r2SCAN run on orthorhombic Ga₄AlPSb₄ [Imm2], neutral Sb-on-Ga antisite (site 4 of 4), periodic cell with 30 atoms finished: calculated largest spacing between adjacent energy levels near the Fermi level = 0.383 eV, calculated energy gap between occupied and unoccupied states = 0.383 eV
LDA run on monoclinic Ga₃AlP₂As₂ [Pm], neutral Ga vacancy (site 1 of 3), periodic cell with 32 atoms (remark: doubtful: the moment doesn't fit the electron count, so bands are partly filled on this k-mesh) finished: calculated largest spacing between adjacent energy levels near the Fermi level = 0.911 eV, calculated energy gap between occupied and unoccupied states = 0.000 eV